Calculated properties

We ran SevenNet-0 (machine-learned potential) on tetragonal CaLa2Ga3 [P4/mmm] and found that its bulk modulus is 44 GPa. We ran PBEsol on tetragonal CsRb2KH4 [P4/mmm] and found that its bulk modulus is 12 GPa. When monoclinic Ta2VCo2Ni [C2/m] is calculated with PET-OMat-S (machine-learned potential), the bulk modulus is 214 GPa. When trigonal Ge5Si7 [P3m1] is calculated with PET-OMAD-S (machine-learned potential), the bulk modulus is 78 GPa. When trigonal CsPbBiI6 [P312] is calculated with PBEsol, the bulk modulus is 7 GPa. We ran PET-OMAD-S (machine-learned potential) on SiAsN [P213] and found that its bulk modulus is 158 GPa. When rhombohedral Mg2BiN [R-3m] is calculated with PBEsol, the bulk modulus is 74 GPa. When cubic sodium thioantimonate [P-43m] is calculated with HSE06, the bulk modulus is 24 GPa. We ran PET-OMAD-S+D3(BJ) (machine-learned potential) on monoclinic Al2P2SeS5 [Cm] and found that its bulk modulus is 28 GPa. We ran PBEsol on AlRuGa [Cmcm] and found that its bulk modulus is 180 GPa. When rhombohedral V4Nb [R-3m] is calculated with PBEsol, the bulk modulus is 191 GPa. When monoclinic MgPbSn4S6 [P2/m] is calculated with MACE-MPA-0 (machine-learned potential), the bulk modulus is 51 GPa.